First-principles data

compound, symmetry, system, theory, remark, result, measured
As₃AuNi₄Y₂, No. 115, "point defect Y(Ni)⁰ (site 1 of 3), 30-atom supercell", r2SCAN meta-GGA, -, density of states within about 0.4 eV of the Fermi level 0.461 states/eV per atom, -
AuLaSb, No. 194, "point defect Pb(Sb), substitution level 1/12", vdW-DF2, doubtful: it includes the strain energy of another functional's geometry, substitution energy 0.94 eV, -
Ba5CaMg4, P4/mmm, "Al substituting for Mg (site 2 of 2), 1 in 16", DFT (PBEsol), -, substitution energy -0.12 eV, -
TaPO5, P4/nmm, "As substituting for P, 1 in 8", r2SCAN meta-GGA, -, computed widest gap near the Fermi level 4.358 eV; computed gap between filled and empty levels 4.358 eV, -
Ni₃Pt₅Si₈, No. 6, "point defect V(Si)⁰ (site 7 of 8), 32-atom supercell", r2SCAN meta-GGA, -, density of states within about 0.4 eV of the Fermi level 0.252 states/eV per atom, -
La₃Ni₄Si₂, No. 12, "(1 1 0) face, t_film = 14.9 Å", TASK, -, density of states within about 0.2 eV of the Fermi level 0.672 states/eV per atom, -
Cd3PCl3, Pm, "Al substituting for Cd (site 2 of 3), 1 in 12", r2SCAN meta-GGA, -, computed widest gap near the Fermi level 1.606 eV; computed gap between filled and empty levels 0.000 eV, undoped Cd3PCl3 (phase not stated): optical gap = 2.7 eV (UV-visible absorption)
GeSc₂Te₄, No. 82, -, DFT (PBEsol), -, shear modulus (Hill average) 4.42 GPa; Young's modulus (Hill average) 12.35 GPa; elastic constant C11 25.51 GPa; elastic constant C12 18.26 GPa; elastic constant C13 17.07 GPa; elastic constant C33 25.19 GPa, -